Calculated properties

the gas-phase insertion Si(CH3)3(N(CH3)2) + GeH2 → CH3GeH2Si(CH3)2N(CH3)CH3 was studied in ωB97X-D3(BJ), where its Hirshfeld atomic charge q(Si) in the product equals 0.32 e and its Hirshfeld atomic charge q(Ge) in the product equals 0.18 e.